DFT results

At the r2SCAN level, Br substituting for O (site 3 of 9) in Cu3Mo2O9 (P-1) (1 in 18) (remark: doubtful) shows a net spin moment of the cell of 5 μB. At the LDA level, Fe on the Se site (Fe_Se) (site 1 of 2) in beta-selenium dioxide (12.5% Fe doping) shows a net spin moment of the cell of 3.96 μB and a largest spin moment on one atom of 3.091 μB. At the PBEsol level, F substituting for O (site 1 of 2) in CdBi2PbO6 (R3) (1 in 24) shows a net spin moment of the cell of 1 μB and a largest spin moment on one atom of 0.175 μB. According to HSEsol, Mo on the Zr site (Mo_Zr) in trigonal PdZrTe4 (P-3m1) (1 out of 4) has a net spin moment of the cell of 2.886 μB and a largest spin moment on one atom of 2.356 μB. At the SCAN+rVV10 level, a neutral O vacancy (site 4 of 8) in LaAlTa2O8 (Cm) (48-atom cell) shows a net spin moment of the cell of 2 μB and a largest spin moment on one atom of 0.841 μB. At the vdW-DF-cx level, Sb substituting for Ca in CaAgTaS4 (Cmcm) (1 in 4) (remark: doubtful) shows a net spin moment of the cell of 0.337 μB and a largest spin moment on one atom of 0.144 μB. According to PBEsol, Ni on the Zn site (Ni_Zn) (site 1 of 3) in tetragonal Zn5MgO6 (P-4m2) (1 out of 20) (remark: doubtful: the moment doesn't fit the electron count, so bands are partly filled on this k-mesh) has a net spin moment of the cell of 2.127 μB and a largest spin moment on one atom of 1.546 μB. At the r2SCAN+D3(BJ) level, a neutral In-on-S antisite (site 2 of 4) in InGa3S4 (R3m) (32-atom cell) (remark: doubtful) shows a net spin moment of the cell of 1 μB and a largest spin moment on one atom of 0.116 μB. According to r2SCAN, Bi substituting for Mg in MgCdTe2 (Pmc21) (1 in 8) has a net spin moment of the cell of 1 μB and a largest spin moment on one atom of 0.430 μB. At the rVV10 level, a neutral Se-on-Sb antisite (Se_Sb) in monoclinic SbSeCl (P2_1/m) (24 atoms per supercell) (remark: doubtful: the moment doesn't fit the electron count, so bands are partly filled on this k-mesh) shows a net spin moment of the cell of 0.715 μB and a largest spin moment on one atom of 0.177 μB. At the HLE17 level, P substituting for S (site 3 of 4) in BaAl4S7 (Pmn21) (1 in 14) shows a net spin moment of the cell of 1 μB and a largest spin moment on one atom of 0.415 μB. At the r2SCAN level, a neutral Rb-site vacancy (V_Rb) in tetragonal Bi2Ca2RbCs (P4mm) (24 atoms per supercell) shows a net spin moment of the cell of 1 μB and a largest spin moment on one atom of 0.321 μB. According to HLE16, a neutral N-site vacancy (V_N) (site 4 of 5) in rhombohedral ordered In0.4Al0.6N (R3m) (40 atoms per supercell) (remark: doubtful: the moment doesn't fit the electron count, so bands are partly filled on this k-mesh) has a net spin moment of the cell of 0.883 μB and a largest spin moment on one atom of 0.060 μB. According to TM, Fe substituting for Co in Sr3CoC3N3 (P63/m) (1 in 4) has a net spin moment of the cell of 0.943 μB and a largest spin moment on one atom of 0.113 μB. According to r2SCAN, a neutral Cd-site vacancy (V_Cd) (next to 1 O) in trigonal Cd2OS (P3m1) (36 atoms per supercell) (remark: doubtful) has a net spin moment of the cell of 0.500 μB and a largest spin moment on one atom of 0.126 μB. At the PBEsol level, a neutral La-site vacancy (V_La) (site 1 of 3) in monoclinic LuLa3O6 (Pm) (30 atoms per supercell) shows a net spin moment of the cell of 1 μB and a largest spin moment on one atom of 0.317 μB. According to r2SCAN+D3(BJ)-ATM, Ti on the Bi site (Ti_Bi) in hexagonal Bi2Ge3O9 (P6_3/m) (1 out of 4) has a net spin moment of the cell of 1 μB and a largest spin moment on one atom of 0.620 μB. According to r2SCAN, Cd on the In site (Cd_In) in D019 InNi3 (1 out of 6) (remark: doubtful) has a net spin moment of the cell of 5.454 μB. At the r2SCAN level, a neutral F-site vacancy (V_F) (site 3 of 3) in monoclinic InZnF5 (C2/c) (28 atoms per supercell) shows a net spin moment of the cell of 1 μB and a largest spin moment on one atom of 0.172 μB. According to r2SCAN, a neutral Rb interstitial (Rb_i) in glaserite-type Ru2NaRb3O8 (28 atoms per supercell) has a net spin moment of the cell of 7 μB and a largest spin moment on one atom of 0.893 μB. At the LDA level, a neutral H interstitial in Tl3OAt (P63/mmc) (30-atom cell) shows a net spin moment of the cell of 1 μB and a largest spin moment on one atom of 0.357 μB. According to r2SCAN, Mn on the Li site (Mn_Li) (site 2 of 2) in tetragonal CoLi6O4 (P4_2/nmc) (4.17% Mn doping) has a net spin moment of the cell of 16 μB and a largest spin moment on one atom of 3.595 μB. At the PBEsol level, Lu on the Ca site (Lu_Ca) in rhombohedral calcium hexafluoroplatinate (CaPtF6) (R-3) (1 out of 4) shows a net spin moment of the cell of 1 μB and a largest spin moment on one atom of 0.196 μB. According to r2SCAN, a neutral W-site vacancy (V_W) (site 2 of 2) in monoclinic WHfO5 (Pm) (28 atoms per supercell) has a net spin moment of the cell of 6.001 μB. At the r2SCAN level, Si substituting for N (site 1 of 3) in InGa5N3As3 (P3m1) (1 in 12) (remark: doubtful: the moment doesn't fit the electron count, so bands are partly filled on this k-mesh) shows a net spin moment of the cell of 0.778 μB and a largest spin moment on one atom of 0.094 μB. At the LDA level, Pt on the Cu site (Pt_Cu) in 2H-CuScO2 (P6_3/mmc) (1 out of 8) (remark: doubtful: the moment doesn't fit the electron count, so bands are partly filled on this k-mesh) shows a net spin moment of the cell of 0.878 μB and a largest spin moment on one atom of 0.327 μB. At the HSE06 level, Ge on the As site (Ge_As) (site 4 of 7) in trigonal Al2In6As7Sb (P3m1) (14.3% Ge doping) (remark: doubtful) shows a net spin moment of the cell of 0.246 μB and a largest spin moment on one atom of 0.082 μB. According to r2SCAN+D3(BJ)-ATM, P substituting for S (site 2 of 2) in ZnIn2S2Se2 (P1) (1 in 10) has a net spin moment of the cell of 1 μB and a largest spin moment on one atom of 0.470 μB. According to r2SCAN+D3(BJ), As on the Pt site (As_Pt) (site 2 of 2) in D022 Pt3V (I4/mmm) (1 out of 24) (remark: doubtful) has a net spin moment of the cell of 10.68 μB. At the BEEF-vdW level, Sn on the Li site (Sn_Li) in cubic lithium oxide (Li2O) (Fm-3m) (1 out of 16) shows a net spin moment of the cell of 1 μB and a largest spin moment on one atom of 0.312 μB. At the PBEsol level, a neutral N interstitial (N_i) in rhombohedral ScYN2 (R3m) (48 atoms per supercell) (remark: doubtful: it relaxed to a cell whose proportions differ from the given one's by over 8%) shows a net spin moment of the cell of 1 μB and a largest spin moment on one atom of 0.136 μB. According to HSE06, a neutral Gd-site vacancy (V_Gd) in cubic InCu4Gd (F-43m) (24 atoms per supercell) (remark: doubtful: the k-mesh, or the interpolation on it, may be too coarse) has a net spin moment of the cell of 21.25 μB.